DFT results

Within SOGGA, Ta4CuNi2 (Cmmm) is found to have a volume of 14 Å³/atom.